Relaxed structures from a DFT study of these cases:
- MoCl5 adsorbed on a full inhibitor layer of aniline (bound by aniline → C6H6N* + ½ H2; 4.0 per nm²) on Ru(0001), with a quarter layer of O in hcp hollows (2×2)
- the reaction MoCl5 → MoCl4* + Cl* at a full inhibitor layer of aniline (bound by aniline → C6H6N* + ½ H2; 4.0 per nm²) on Ru(0001), with a quarter layer of O in hcp hollows (2×2)
- the reaction [C6H6N]* + MoCl5 → Cl* + [C6H6N]MoCl4* at a full inhibitor layer of aniline (bound by aniline → C6H6N* + ½ H2; 4.0 per nm²) on Ru(0001), with a quarter layer of O in hcp hollows (2×2)
- MoCl5 adsorbed on a full inhibitor layer of aniline (bound by aniline → C6H6N* + ½ H2; 4.0 per nm²), less one molecule per cell, on Ru(0001), with a quarter layer of O in hcp hollows (2×2)
- the reaction MoCl5 → MoCl4* + Cl* at a full inhibitor layer of aniline (bound by aniline → C6H6N* + ½ H2; 4.0 per nm²), less one molecule per cell, on Ru(0001), with a quarter layer of O in hcp hollows (2×2)

They can include metastable forms and reference structures, such as a clean host or a free molecule. Learned potentials proposed many of the starting structures, and made any amorphous part.

A slab (C42H42N7O7Ru112), relaxed in r2SCAN+rVV10 with the first 56 atoms held:
210
Lattice="14.2712 0 0 -7.1356 12.3592 0 0 0 27.5" pbc="T T F"
Ru 4.077 0.589 6
Ru 11.213 0.589 6
Ru -0.51 1.471 6
Ru 6.626 1.471 6
Ru 2.039 2.354 6
Ru 9.174 2.354 6
Ru 4.587 3.237 6
Ru 11.723 3.237 6
Ru 0 4.12 6
Ru 7.136 4.12 6
Ru 2.548 5.003 6
Ru 9.684 5.003 6
Ru -2.039 5.885 6
Ru 5.097 5.885 6
Ru 0.51 6.768 6
Ru 7.645 6.768 6
Ru -4.078 7.651 6
Ru 3.058 7.651 6
Ru -1.529 8.534 6
Ru 5.607 8.534 6
Ru 1.019 9.417 6
Ru 8.155 9.417 6
Ru -3.568 10.299 6
Ru 3.568 10.299 6
Ru -1.019 11.182 6
Ru 6.116 11.182 6
Ru -5.606 12.065 6
Ru 1.529 12.065 6
Ru 5.606 0.294 8.126
Ru 12.742 0.294 8.126
Ru 1.019 1.177 8.126
Ru 8.155 1.177 8.126
Ru 3.568 2.06 8.126
Ru 10.703 2.06 8.126
Ru -1.019 2.943 8.126
Ru 6.116 2.943 8.126
Ru 1.529 3.826 8.126
Ru 8.665 3.826 8.126
Ru 4.078 4.708 8.126
Ru 11.213 4.708 8.126
Ru -0.51 5.591 8.126
Ru 6.626 5.591 8.126
Ru 2.039 6.474 8.126
Ru 9.174 6.474 8.126
Ru -2.549 7.357 8.126
Ru 4.587 7.357 8.126
Ru 0 8.239 8.126
Ru 7.136 8.239 8.126
Ru -4.587 9.122 8.126
Ru 2.548 9.122 8.126
Ru -2.039 10.005 8.126
Ru 5.097 10.005 8.126
Ru 0.51 10.888 8.126
Ru 7.645 10.888 8.126
Ru -4.077 11.771 8.126
Ru 3.058 11.771 8.126
Ru 4.088 0.586 10.22
Ru 11.201 0.612 10.24
Ru -0.51 1.507 10.241
Ru 9.175 2.349 10.232
Ru 0.008 4.118 10.243
Ru 5.101 5.888 10.212
Ru -4.071 7.643 10.237
Ru 1.029 9.403 10.233
Ru 3.579 10.267 10.239
Ru 6.127 11.174 10.233
Ru 6.635 1.441 10.266
Ru 2.059 2.382 10.281
Ru 4.57 3.223 10.254
Ru 11.73 3.191 10.269
Ru 7.156 4.152 10.274
Ru 2.532 4.984 10.261
Ru 9.656 4.981 10.252
Ru -2.031 5.91 10.251
Ru 7.632 6.741 10.258
Ru 0.506 6.792 10.258
Ru 3.065 7.671 10.266
Ru -1.514 8.5 10.281
Ru 5.587 8.556 10.261
Ru 8.176 9.447 10.272
Ru -3.587 10.273 10.253
Ru -1.003 11.203 10.259
Ru -5.613 12.039 10.256
Ru 1.509 12.071 10.258
Ru 12.753 0.296 12.247
Ru 5.714 0.273 12.348
Ru 8.114 1.103 12.349
Ru 1.024 1.157 12.298
Ru 6.127 2.929 12.297
Ru 4.08 4.73 12.254
Ru 11.209 4.709 12.273
Ru -0.494 5.596 12.26
Ru 9.179 6.469 12.268
Ru 4.591 7.38 12.307
Ru 7.125 8.236 12.305
Ru -2.021 10.027 12.295
Ru -4.068 11.769 12.264
Ru 3.056 11.759 12.294
Ru 10.796 2.025 12.417
Ru 3.546 2.139 12.41
Ru -1.105 2.864 12.409
Ru 1.641 3.801 12.441
Ru 8.641 3.922 12.398
Ru 2.06 6.498 12.351
Ru -2.438 7.331 12.428
Ru -0.054 8.165 12.417
Ru 2.604 9.125 12.406
Ru -4.62 9.205 12.401
Ru 5.048 9.98 12.431
Ru 7.757 10.868 12.445
Ru 0.474 10.979 12.353
Ru 6.711 5.578 12.47
O 4.113 0.538 13.531
O 9.147 2.309 13.507
O -0.023 4.146 13.519
O -4.092 7.601 13.536
O 0.977 9.446 13.536
O 5.017 5.896 13.613
O 6.137 11.26 13.566
N 3.529 10.407 13.705
H 0.355 1.641 14.033
H -2.836 9.818 13.969
H 5.485 3.397 14.054
N 7.796 4.846 14.13
H -2.377 5.039 14.066
N -1.207 7.624 14.144
H 6.501 8.666 14.056
N -5.467 10.121 14.144
N 12.025 2.305 14.151
N 2.681 3.051 14.153
H 12.254 1.395 14.548
H 3.305 3.714 14.606
H 8.414 5.51 14.593
H 3.4 6.34 14.593
H -0.853 6.785 14.6
N 2.465 6.761 14.632
H 2.642 7.766 14.618
H -4.876 10.81 14.606
C 1.094 1.329 14.821
C 6.289 3.043 14.754
C 7.293 8.331 14.792
C -2.063 9.811 14.794
C 11.547 4.548 15
C 2.172 2.176 15.117
C 7.361 3.894 15.053
C -1.425 8.605 15.114
C 8.359 9.192 15.087
C 3.454 10.552 15.09
H 1.583 11.62 15.054
C 11.712 3.173 15.2
H 0.87 4.669 15.231
H 5.169 1.319 15.325
H 6.059 6.714 15.454
H 5.319 9.563 15.46
H -2.743 11.718 15.482
H 6.957 12.098 15.49
C 5.994 1.966 15.589
C 0.659 0.379 15.745
C 6.906 7.344 15.699
C 2.367 11.216 15.686
H -3.159 6.464 15.85
C -2.21 10.812 15.751
C 1.864 6.443 15.909
C 4.476 10.061 15.914
C -3.032 5.405 16.049
C 1.089 5.303 16.078
C 8.081 3.685 16.232
C 9.027 9.041 16.31
C 2.764 2.086 16.383
C -0.983 8.411 16.427
C 11.571 2.678 16.505
H 8.917 4.334 16.459
H -4.406 9.688 16.541
H 3.576 2.758 16.637
H 11.677 1.61 16.681
C 6.742 1.741 16.733
H -0.524 7.468 16.696
C 7.588 7.188 16.897
H 2.702 8.187 16.852
C 1.292 0.263 16.976
C 2.112 7.287 16.992
C -1.733 10.623 17.04
C 7.775 2.619 17.059
C 2.314 11.362 17.063
C 8.645 8.047 17.197
C 2.332 1.136 17.295
C 11.128 4.903 17.342
C 0.572 4.999 17.334
C 4.422 10.231 17.29
H 6.519 0.894 17.369
H -0.04 4.112 17.449
C -1.132 9.41 17.374
H 1.464 11.872 17.503
C 11.3 3.537 17.559
H 7.289 6.414 17.594
H -6.178 11.878 17.689
H -1.871 11.393 17.79
H 5.233 9.848 17.9
C 3.338 10.878 17.876
H 8.368 2.456 17.952
H 9.181 7.942 18.134
H 10.913 5.571 18.168
C 1.599 6.973 18.243
H 2.809 1.08 18.267
C 0.827 5.828 18.419
H -0.774 9.237 18.383
H 11.217 3.134 18.562
H 3.293 11.012 18.951
H 1.8 7.634 19.079
H 0.423 5.588 19.396

A slab (C42Cl5H42MoN7O7Ru112, net moment 1.8 μB), relaxed in r2SCAN+rVV10 with the first 56 atoms held:
216
Lattice="14.2712 0 0 -7.1356 12.3592 0 0 0 30" pbc="T T F"
Ru 4.077 0.589 6
Ru 11.213 0.589 6
Ru -0.51 1.471 6
Ru 6.626 1.471 6
Ru 2.039 2.354 6
Ru 9.174 2.354 6
Ru 4.587 3.237 6
Ru 11.723 3.237 6
Ru 0 4.12 6
Ru 7.136 4.12 6
Ru 2.548 5.003 6
Ru 9.684 5.003 6
Ru -2.039 5.885 6
Ru 5.097 5.885 6
Ru 0.51 6.768 6
Ru 7.645 6.768 6
Ru -4.078 7.651 6
Ru 3.058 7.651 6
Ru -1.529 8.534 6
Ru 5.607 8.534 6
Ru 1.019 9.417 6
Ru 8.155 9.417 6
Ru -3.568 10.299 6
Ru 3.568 10.299 6
Ru -1.019 11.182 6
Ru 6.116 11.182 6
Ru -5.606 12.065 6
Ru 1.529 12.065 6
Ru 5.606 0.294 8.126
Ru 12.742 0.294 8.126
Ru 1.019 1.177 8.126
Ru 8.155 1.177 8.126
Ru 3.568 2.06 8.126
Ru 10.703 2.06 8.126
Ru -1.019 2.943 8.126
Ru 6.116 2.943 8.126
Ru 1.529 3.826 8.126
Ru 8.665 3.826 8.126
Ru 4.078 4.708 8.126
Ru 11.213 4.708 8.126
Ru -0.51 5.591 8.126
Ru 6.626 5.591 8.126
Ru 2.039 6.474 8.126
Ru 9.174 6.474 8.126
Ru -2.549 7.357 8.126
Ru 4.587 7.357 8.126
Ru 0 8.239 8.126
Ru 7.136 8.239 8.126
Ru -4.587 9.122 8.126
Ru 2.548 9.122 8.126
Ru -2.039 10.005 8.126
Ru 5.097 10.005 8.126
Ru 0.51 10.888 8.126
Ru 7.645 10.888 8.126
Ru -4.077 11.771 8.126
Ru 3.058 11.771 8.126
Ru 4.088 0.578 10.219
Ru 11.203 0.615 10.228
Ru -0.506 1.51 10.242
Ru 9.172 2.348 10.221
Ru 4.573 3.211 10.243
Ru 0.003 4.122 10.24
Ru 5.092 5.883 10.216
Ru -4.073 7.645 10.229
Ru 1.032 9.401 10.24
Ru 3.583 10.265 10.243
Ru 6.117 11.17 10.245
Ru 6.636 1.443 10.265
Ru 2.056 2.38 10.277
Ru 11.726 3.201 10.268
Ru 7.153 4.139 10.259
Ru 2.523 4.986 10.257
Ru 9.656 4.999 10.266
Ru -2.037 5.906 10.255
Ru 7.658 6.741 10.258
Ru 0.503 6.792 10.264
Ru 3.063 7.663 10.293
Ru -1.516 8.499 10.282
Ru 5.583 8.554 10.257
Ru 8.179 9.452 10.285
Ru -3.591 10.271 10.259
Ru -0.998 11.197 10.254
Ru -5.618 12.04 10.265
Ru 1.509 12.076 10.254
Ru 12.758 0.31 12.24
Ru 4.064 4.68 12.234
Ru 5.718 0.267 12.329
Ru 8.121 1.1 12.349
Ru 1.023 1.164 12.306
Ru 6.14 2.939 12.296
Ru 8.625 3.909 12.343
Ru 11.21 4.715 12.295
Ru -0.51 5.593 12.274
Ru 6.736 5.561 12.339
Ru 9.108 6.412 12.33
Ru 7.129 8.23 12.265
Ru -2.01 10.026 12.298
Ru -4.068 11.768 12.272
Ru 3.066 11.756 12.274
Ru 10.799 2.022 12.409
Ru 3.553 2.148 12.382
Ru -1.102 2.867 12.401
Ru 1.639 3.8 12.433
Ru 2.034 6.491 12.367
Ru -2.454 7.327 12.413
Ru 4.574 7.391 12.368
Ru -0.067 8.155 12.426
Ru 2.604 9.144 12.432
Ru -4.633 9.205 12.434
Ru 0.48 10.979 12.354
Ru 5.069 10.004 12.529
Ru 7.767 10.888 12.496
O 4.135 0.56 13.505
O 9.132 2.366 13.486
O -0.027 4.15 13.519
O 5.077 5.763 13.482
O -4.122 7.578 13.51
O 0.963 9.446 13.547
O 6.15 11.368 13.606
N 3.479 10.484 13.737
H -2.818 9.897 13.923
H 10.361 4.501 13.99
H 0.441 1.788 14.148
N 12.027 2.314 14.122
N 2.78 3.105 14.107
N -1.249 7.626 14.133
H 5.451 2.727 14.213
N -5.4 10.195 14.176
Cl 5.868 8.317 14.257
H -4.766 10.964 14.419
H 3.41 3.782 14.54
H 12.339 1.45 14.561
H -0.979 6.766 14.612
N 2.199 6.761 14.645
H 2.193 7.781 14.635
H 3.188 6.503 14.739
C -1.966 9.887 14.694
C 11.099 4.454 14.838
H 10.301 0.45 14.929
C 1.172 1.48 14.927
C 6.329 2.78 14.894
H 6.523 0.633 15.026
C 2.337 2.228 15.109
C 11.779 3.262 15.121
H 6.237 4.923 15.089
C -1.466 8.629 15.08
C 3.517 10.697 15.119
H 1.138 4.36 15.304
H -2.537 11.85 15.347
C 6.848 1.592 15.41
C 6.688 4.007 15.434
C 8.55 9.609 15.46
H 10.322 6.302 15.59
H -3.829 8.62 15.597
H 6.589 10.461 15.645
C -2.089 10.908 15.64
C 3.386 12.002 15.62
H 3.82 8.636 15.681
H 14.095 0.052 15.765
C 10.892 5.411 15.829
C 0.747 0.595 15.911
C 1.582 6.357 15.904
C 3.71 9.652 16.03
C 1.186 5.05 16.127
C -4.74 8.863 16.114
C 7.365 9.895 16.138
C 3.065 2.092 16.294
C 7.776 1.649 16.443
C 12.227 3.04 16.426
C -1.188 8.401 16.428
H 3.946 2.703 16.462
C 7.563 4.06 16.525
H 12.763 2.124 16.655
H -0.882 7.413 16.742
H 8.175 0.728 16.848
Cl 4.573 5.853 16.799
H 1.844 8.301 16.775
C 8.146 2.868 16.99
C 1.574 7.27 16.954
C -1.707 10.699 16.957
C 3.499 12.247 16.981
C 1.489 0.434 17.075
C -2.926 5.178 17.121
N 7.748 5.279 17.205
H 10.539 0.905 17.343
C 2.642 1.194 17.262
C -2.276 3.983 17.416
C 0.868 4.636 17.415
C 9.354 8.452 17.426
C -1.291 9.431 17.352
C 7.189 9.465 17.448
C 3.791 9.901 17.392
H 0.608 3.597 17.582
H 8.634 5.291 17.704
H -1.793 11.502 17.678
H 8.82 2.913 17.84
H -5.973 12.089 17.831
H -3.098 5.906 17.904
H -4.126 7.9 17.92
C 3.704 11.201 17.876
H 6.264 9.694 17.958
C 8.185 8.756 18.107
H 3.94 9.064 18.067
H 3.212 1.104 18.179
C 1.244 6.856 18.236
H -1.937 3.791 18.426
H -1.055 9.233 18.392
Mo 6.236 5.372 18.479
C 0.912 5.529 18.477
H 3.783 11.397 18.938
Cl 5.172 3.462 19.129
H 1.273 7.571 19.05
H 8.044 8.436 19.131
H 0.692 5.195 19.484
Cl 5.486 7.23 19.588
Cl 7.94 5.117 20.13

A slab (C42Cl5H42MoN7O7Ru112, net moment 1.7 μB), relaxed in r2SCAN+rVV10 with the first 56 atoms held:
216
Lattice="14.2712 0 0 -7.1356 12.3592 0 0 0 30" pbc="T T F"
Ru 4.077 0.589 6
Ru 11.213 0.589 6
Ru -0.51 1.471 6
Ru 6.626 1.471 6
Ru 2.039 2.354 6
Ru 9.174 2.354 6
Ru 4.587 3.237 6
Ru 11.723 3.237 6
Ru 0 4.12 6
Ru 7.136 4.12 6
Ru 2.548 5.003 6
Ru 9.684 5.003 6
Ru -2.039 5.885 6
Ru 5.097 5.885 6
Ru 0.51 6.768 6
Ru 7.645 6.768 6
Ru -4.078 7.651 6
Ru 3.058 7.651 6
Ru -1.529 8.534 6
Ru 5.607 8.534 6
Ru 1.019 9.417 6
Ru 8.155 9.417 6
Ru -3.568 10.299 6
Ru 3.568 10.299 6
Ru -1.019 11.182 6
Ru 6.116 11.182 6
Ru -5.606 12.065 6
Ru 1.529 12.065 6
Ru 5.606 0.294 8.126
Ru 12.742 0.294 8.126
Ru 1.019 1.177 8.126
Ru 8.155 1.177 8.126
Ru 3.568 2.06 8.126
Ru 10.703 2.06 8.126
Ru -1.019 2.943 8.126
Ru 6.116 2.943 8.126
Ru 1.529 3.826 8.126
Ru 8.665 3.826 8.126
Ru 4.078 4.708 8.126
Ru 11.213 4.708 8.126
Ru -0.51 5.591 8.126
Ru 6.626 5.591 8.126
Ru 2.039 6.474 8.126
Ru 9.174 6.474 8.126
Ru -2.549 7.357 8.126
Ru 4.587 7.357 8.126
Ru 0 8.239 8.126
Ru 7.136 8.239 8.126
Ru -4.587 9.122 8.126
Ru 2.548 9.122 8.126
Ru -2.039 10.005 8.126
Ru 5.097 10.005 8.126
Ru 0.51 10.888 8.126
Ru 7.645 10.888 8.126
Ru -4.077 11.771 8.126
Ru 3.058 11.771 8.126
Ru 4.087 0.581 10.22
Ru 11.199 0.613 10.238
Ru -0.508 1.509 10.247
Ru 9.17 2.357 10.23
Ru 0.006 4.12 10.237
Ru 5.096 5.874 10.225
Ru 0.508 6.785 10.248
Ru -4.069 7.643 10.246
Ru 1.031 9.406 10.233
Ru 3.579 10.264 10.233
Ru 6.121 11.175 10.234
Ru 6.635 1.442 10.265
Ru 2.055 2.377 10.281
Ru 4.572 3.215 10.258
Ru 11.73 3.201 10.271
Ru 7.136 4.139 10.264
Ru 2.533 4.975 10.256
Ru 9.664 5.009 10.268
Ru -2.035 5.904 10.251
Ru 7.651 6.741 10.253
Ru 3.066 7.669 10.258
Ru -1.516 8.502 10.272
Ru 5.589 8.562 10.272
Ru 8.165 9.446 10.296
Ru -3.587 10.277 10.255
Ru -1.001 11.198 10.256
Ru -5.618 12.036 10.267
Ru 1.511 12.077 10.254
Ru 12.751 0.297 12.247
Ru 5.718 0.267 12.33
Ru 1.014 1.156 12.31
Ru 6.138 2.933 12.315
Ru 8.631 3.87 12.316
Ru 4.049 4.695 12.263
Ru 11.215 4.712 12.303
Ru -0.499 5.581 12.26
Ru 2.06 6.479 12.331
Ru 4.554 7.423 12.314
Ru 7.108 8.221 12.297
Ru -2.009 10.026 12.298
Ru 0.484 10.977 12.349
Ru -4.065 11.767 12.271
Ru 3.062 11.761 12.284
Ru 8.117 1.099 12.353
Ru 10.8 2.022 12.422
Ru 3.548 2.139 12.394
Ru -1.1 2.872 12.412
Ru 6.691 5.574 12.386
Ru 9.131 6.424 12.369
Ru -2.42 7.339 12.4
Ru -0.045 8.154 12.382
Ru 2.619 9.124 12.408
Ru -4.623 9.226 12.409
Ru 5.081 9.974 12.446
Ru 1.636 3.789 12.46
Ru 7.752 10.871 12.486
O 4.14 0.54 13.515
O 9.128 2.354 13.503
O -0.018 4.169 13.548
O 4.986 5.892 13.5
O -4.026 7.651 13.477
O 0.984 9.435 13.519
O 6.123 11.293 13.584
N 3.533 10.416 13.684
H 10.361 4.488 14.002
H 0.339 1.767 14.13
N 12.024 2.311 14.133
N 2.711 3.02 14.133
N -1.208 7.589 14.129
H -2.722 9.849 14.058
N -5.42 10.189 14.169
H 5.384 2.498 14.296
Cl 7.629 6.766 14.288
H -4.756 10.911 14.458
H 12.33 1.454 14.589
H 3.327 3.682 14.603
H -1.069 6.697 14.604
N 1.907 6.69 14.599
H 0.912 6.886 14.632
H 2.351 7.603 14.691
C 11.179 4.5 14.78
C -1.835 9.856 14.753
C 1.082 1.359 14.851
C 6.236 2.724 14.958
H 10.369 0.296 15.056
H 6.887 0.671 15.09
C 2.264 2.073 15.069
C 11.841 3.304 15.101
H 5.786 4.817 15.104
C -1.236 8.628 15.07
C 3.503 10.523 15.071
H 6.347 9.749 15.155
H 3.84 8.441 15.393
C 8.472 9.523 15.382
H -2.255 11.859 15.389
C 6.99 1.674 15.491
C 6.391 4.007 15.481
H 10.545 6.434 15.46
C -1.739 10.937 15.632
H 6.873 12.209 15.578
C -3.182 5.532 15.718
C 2.253 5.876 15.729
C 3.353 11.775 15.683
C 0.662 0.385 15.758
H 4.322 6.464 15.753
C 7.146 9.371 15.78
H 0.275 5.043 15.91
H -3.751 9.168 15.925
C 3.616 9.385 15.875
C 3.036 1.774 16.196
C -4.784 9.047 16.218
C 1.265 5.113 16.349
C 3.542 5.907 16.258
C -0.571 8.5 16.294
H 3.964 2.31 16.364
C 12.363 3.142 16.389
C 7.866 1.895 16.534
C 7.3 4.244 16.492
H -0.122 7.549 16.567
H 12.854 2.211 16.655
C -1.025 10.817 16.815
C 1.429 0.101 16.878
H 7.429 5.247 16.888
H 8.421 1.073 16.958
C -2.624 5.374 16.979
C 6.855 8.734 16.982
C 2.618 0.8 17.088
C 8.027 3.186 17.056
C -0.459 9.588 17.148
C 3.328 11.869 17.066
C -2.02 4.163 17.319
H 5.821 8.633 17.283
C 3.513 9.481 17.254
C 3.819 5.224 17.438
C 9.188 8.415 17.415
H 10.388 0.478 17.543
C 1.554 4.431 17.523
H -0.924 11.661 17.487
H -6.031 11.7 17.578
H -2.709 6.157 17.721
C 7.864 8.249 17.804
H 4.819 5.261 17.852
H 3.562 8.581 17.857
C 3.38 10.727 17.859
H 3.227 0.581 17.958
H 0.781 3.841 17.998
H -4.28 8.059 18.05
N 8.882 3.478 18.112
C 2.825 4.499 18.083
H 9.176 4.454 18.092
H 0.081 9.48 18.082
H -1.659 4.013 18.329
H 7.626 7.763 18.743
H 3.316 10.822 18.935
H 3.046 3.975 19.005
Cl 8.144 0.704 19.511
Cl 11.298 1.621 19.939
Mo 9.297 2.749 19.851
Cl 10.437 4.814 20.229
Cl 7.767 3.316 21.434

A slab (C42H42N7O7Ru112), relaxed in r2SCAN+rVV10 with the first 56 atoms held:
210
Lattice="14.2712 0 0 -7.1356 12.3592 0 0 0 27.5" pbc="T T F"
Ru 4.077 0.589 6
Ru 11.213 0.589 6
Ru -0.51 1.471 6
Ru 6.626 1.471 6
Ru 2.039 2.354 6
Ru 9.174 2.354 6
Ru 4.587 3.237 6
Ru 11.723 3.237 6
Ru 0 4.12 6
Ru 7.136 4.12 6
Ru 2.548 5.003 6
Ru 9.684 5.003 6
Ru -2.039 5.885 6
Ru 5.097 5.885 6
Ru 0.51 6.768 6
Ru 7.645 6.768 6
Ru -4.078 7.651 6
Ru 3.058 7.651 6
Ru -1.529 8.534 6
Ru 5.607 8.534 6
Ru 1.019 9.417 6
Ru 8.155 9.417 6
Ru -3.568 10.299 6
Ru 3.568 10.299 6
Ru -1.019 11.182 6
Ru 6.116 11.182 6
Ru -5.606 12.065 6
Ru 1.529 12.065 6
Ru 5.606 0.294 8.126
Ru 12.742 0.294 8.126
Ru 1.019 1.177 8.126
Ru 8.155 1.177 8.126
Ru 3.568 2.06 8.126
Ru 10.703 2.06 8.126
Ru -1.019 2.943 8.126
Ru 6.116 2.943 8.126
Ru 1.529 3.826 8.126
Ru 8.665 3.826 8.126
Ru 4.078 4.708 8.126
Ru 11.213 4.708 8.126
Ru -0.51 5.591 8.126
Ru 6.626 5.591 8.126
Ru 2.039 6.474 8.126
Ru 9.174 6.474 8.126
Ru -2.549 7.357 8.126
Ru 4.587 7.357 8.126
Ru 0 8.239 8.126
Ru 7.136 8.239 8.126
Ru -4.587 9.122 8.126
Ru 2.548 9.122 8.126
Ru -2.039 10.005 8.126
Ru 5.097 10.005 8.126
Ru 0.51 10.888 8.126
Ru 7.645 10.888 8.126
Ru -4.077 11.771 8.126
Ru 3.058 11.771 8.126
Ru 4.09 0.584 10.222
Ru 11.198 0.611 10.246
Ru -0.511 1.509 10.248
Ru 9.173 2.348 10.232
Ru 0.008 4.121 10.242
Ru 5.099 5.879 10.214
Ru -4.073 7.641 10.23
Ru 1.027 9.404 10.234
Ru 3.575 10.266 10.235
Ru 6.126 11.176 10.228
Ru 6.632 1.455 10.273
Ru 2.055 2.38 10.282
Ru 4.58 3.221 10.264
Ru 11.727 3.198 10.274
Ru 7.143 4.135 10.268
Ru 2.537 4.979 10.266
Ru 9.657 5.002 10.27
Ru -2.039 5.906 10.255
Ru 7.651 6.747 10.264
Ru 0.506 6.785 10.252
Ru 3.065 7.664 10.264
Ru -1.519 8.501 10.278
Ru 5.587 8.551 10.268
Ru 8.171 9.443 10.274
Ru -3.585 10.275 10.251
Ru -1.001 11.196 10.262
Ru -5.616 12.04 10.257
Ru 1.511 12.073 10.264
Ru 5.715 0.268 12.339
Ru 12.752 0.292 12.252
Ru 1.012 1.156 12.302
Ru 4.08 4.713 12.284
Ru 11.214 4.713 12.303
Ru -0.503 5.585 12.265
Ru 6.718 5.591 12.346
Ru 9.108 6.412 12.333
Ru 2.057 6.483 12.342
Ru 4.575 7.393 12.314
Ru 7.119 8.232 12.306
Ru -2.025 10.025 12.297
Ru -4.071 11.763 12.259
Ru 3.06 11.755 12.303
Ru 8.115 1.097 12.362
Ru 10.804 2.02 12.422
Ru 3.551 2.136 12.398
Ru -1.098 2.873 12.412
Ru 6.145 2.948 12.351
Ru 8.623 3.916 12.35
Ru -2.448 7.333 12.411
Ru -0.06 8.156 12.392
Ru 2.611 9.115 12.4
Ru -4.619 9.207 12.38
Ru 5.062 9.981 12.406
Ru 7.754 10.871 12.444
Ru 0.478 10.973 12.355
Ru 1.639 3.79 12.46
O 4.116 0.529 13.512
O 9.137 2.362 13.478
O -0.015 4.17 13.547
O 5.102 5.905 13.545
O -4.115 7.601 13.498
O 0.976 9.429 13.528
O 6.134 11.25 13.567
N 3.543 10.383 13.683
H 10.397 4.521 14.015
H 0.304 1.733 14.117
N 12.02 2.321 14.147
N 2.676 2.988 14.139
N -1.222 7.585 14.135
H 6.528 8.745 14.144
H -2.823 9.748 14.055
N -5.429 10.156 14.126
H 12.3 1.457 14.606
H 5.155 3.177 14.585
H 3.267 3.658 14.627
H -1.034 6.693 14.591
N 1.949 6.739 14.613
H -4.833 10.858 14.562
C 6.22 2.954 14.65
H 0.992 7.072 14.682
H 2.529 7.574 14.697
C 1.045 1.317 14.835
C 11.224 4.528 14.785
C -2.002 9.781 14.816
H 5.883 0.823 14.93
H 6.741 5.048 14.929
C 7.305 8.435 14.884
C 2.234 2.018 15.052
C 11.878 3.328 15.103
C -1.309 8.598 15.097
C 8.418 9.251 15.104
C 3.587 10.38 15.073
C 6.535 1.647 15.186
C 7.018 4.033 15.185
H 4.36 8.39 15.174
H 10.024 0.047 15.271
H -3.66 6.471 15.45
H -2.594 11.719 15.498
H 6.827 12.161 15.54
H 4.333 6.239 15.606
H 6.09 6.848 15.622
C 0.62 0.331 15.729
C -3.119 5.568 15.713
C 2.239 5.853 15.697
C -2.01 10.835 15.725
C 6.961 7.457 15.811
C 4.019 9.238 15.76
C 3.22 11.517 15.802
H 0.21 5.171 15.944
C 7.582 1.424 16.017
C 8.064 3.827 16.02
C 3.022 1.676 16.158
C 3.55 5.736 16.151
H 3.969 2.18 16.313
C 1.222 5.145 16.331
C -0.636 8.492 16.32
C -5.117 9.086 16.284
H 7.796 0.424 16.38
C 12.429 3.181 16.382
H 8.645 4.669 16.386
C 8.433 2.502 16.477
H -4.249 9.711 16.46
H 12.917 2.249 16.646
H -0.105 7.577 16.568
C 1.388 0.028 16.842
C -1.306 10.736 16.916
C 2.595 0.701 17.043
C -2.551 5.42 16.97
C 7.705 7.28 16.968
C 4.059 9.221 17.144
C 8.797 8.114 17.204
C -0.627 9.556 17.21
C 3.268 11.498 17.19
N 9.419 2.245 17.289
C -1.937 4.212 17.304
C 3.838 4.97 17.273
H 9.9 3.115 17.519
C 1.518 4.382 17.453
H -6.079 11.628 17.539
H 4.865 4.887 17.611
H -1.293 11.566 17.612
H 10.113 0.042 17.717
H -2.614 6.224 17.693
H 7.428 6.516 17.683
H 4.4 8.328 17.658
H 3.214 0.455 17.899
H 0.726 3.825 17.937
C 2.816 4.308 17.943
C 3.678 10.351 17.864
H 9.381 8 18.11
H -0.075 9.464 18.139
H -1.535 4.072 18.301
H 3.034 3.708 18.817
H 3.711 10.34 18.947
